Simulation summary

When TiIrRhIn in I-4m2 ((001)-plane biaxial strain: +1%) is calculated with r2SCAN meta-GGA, the mean atomic volume is 16 A^3/atom.

When Zn2LaS3 in P-3m1 is calculated with r2SCAN meta-GGA, the mean atomic volume is 19 A^3/atom.

When Ga3BP3Sb in Amm2 is calculated with r²SCAN+D3(BJ), the mean atomic volume is 19 A^3/atom.

We ran DFT (PBEsol) on CsK2Br3 in Immm (at 2 GPa) and found that its mean atomic volume is 35 A^3/atom.

When Ga2TeSSe in Cc is calculated with r2SCAN meta-GGA, the mean atomic volume is 29 A^3/atom.

We ran DFT (PBEsol) on CuAl5 in P-1 and found that its mean atomic volume is 15 A^3/atom.

We ran MACE-MPA-0+D3(BJ) (machine-learned potential) on copper(II) metavanadate (CuV2O6) in P-1 (-0.5% strain applied along the [001] axis) and found that its mean atomic volume is 12 A^3/atom.

We ran rVV10 on ZrSeS in Cm and found that its mean atomic volume is 25 A^3/atom.